Calculated properties

[PBEsol] AuIn (P6₃/mmc, no. 194): calculated band gap = 0.00 eV [expt.: AuIn (phase not stated): band gap 0 eV (a metal, no gap)]
[sX-LDA] TaAl₂ (Pnma, no. 62): calculated band gap = 0.00 eV
[r2SCAN] Hf₂InN (R3̄m, no. 166): calculated band gap = 0.00 eV
[rSCAN] AlS (I4/mmm): calculated band gap = 0.88 eV